Calculated properties

Rb<sub>6</sub>ClBr<sub>5</sub> (C2/m, No. 12), +0.5% equibiaxial strain in (100); HSE06@PBE; theoretical band-gap energy: 5.3 eV